DFT results

AuAsTe, (010) film, about 8 Å thick (on the ordered crystal's own axes)
functional: rVV10
average DOS within approximately ±0.2 eV of the Fermi level: 0.359 states/eV per atom

YBiO₂I₂ (P4mm), ultrathin sheet, N = 2 layers
functional: r2SCAN+D3(BJ)
computed direct gap Eg,dir: 2.469 eV

Cs₂SeF₄Cl₂ (I4/m), (101) face, 17.4 Å thick layer
functional: LDA
ionisation energy: 6.33 eV

MnRh2TeO8 (P2/m), neutral O vacancy (next to 1 Mn, 1 Rh and 1 Te), 24-atom cell
functional: PBEsol+DMFT
long-time d-shell moment in the paramagnet (maximum over sites): 3.765 Bohr magnetons
maximum equal-time d-shell moment: 3.875 Bohr magnetons

MgScRh₄ (F4̄3m), neutral Sc vacancy, simulation box of 24 atoms
functional: r²SCAN
average DOS within approximately ±0.4 eV of the Fermi level: 0.863 states/eV per atom

Cu₄ZnAl₃ (Pmma), neutral Zn vacancy, simulation box of 32 atoms
functional: r²SCAN
average DOS within approximately ±0.4 eV of the Fermi level: 0.206 states/eV per atom

BaCdO₂ (Pnma), (001) face, 6.0 Å thick layer
functional: r²SCAN
ionisation energy: 5.38 eV

Ba2Pt2Al (R-3m), (11-20) surface, 4.4 Å film
functional: HSE
computed bandgap energy: 0.00 eV

LaAu₂Ag₂ (I4/mmm), (100) face, 6.0 Å thick layer
functional: r²SCAN
⟨dNN⟩: 2.832 Å
slab thickness between the outermost nuclei: 3.941 Å
minimum interatomic distance: 2.728 Å

CoNiGe, (10-10) film, about 11 Å thick (on the ordered crystal's own axes)
functional: HSE
magnetic moment: 0.56 μB per atom

Hf₄FeIr₃ (I4/mmm), neutral Ir vacancy (8-fold site), 32-atom supercell, referenced to the pure elements
functional: GGA-PBEsol
energy of formation: 2.41 eV

Cu₂HgGeSe₂Te₂ (Fmm2)
functional: r2SCAN+SOC
average DOS within approximately ±0.4 eV of the Fermi level: 0.126 states/eV per atom

ZnIn₄P₄S (R3m), (112̄0) face, 4.1 Å thick layer
functional: r²SCAN
surface formation energy: 0.54 J/m²

AgHg₂InSeS₃ (Cm)
functional: GGA-PBEsol
energy relative to the composition-weighted average of AgHg₂InS₄ and AgHg₂InSe₄ in their I4̄2m forms: 1.995 meV per atom

Be₂SnGeAs₄ (I4̄), Ga on the Ge site, sublattice concentration 1/4
functional: GGA-PBEsol
substitution energy E_sub: -0.14 eV

Ga₆AlAs₆Sb (R3m), neutral Ga antisite on the As site (site 1 of 6), 42-atom supercell, referenced to the pure elements
functional: r2SCAN+D3(BJ)
remark: doubtful
energy of formation: 1.99 eV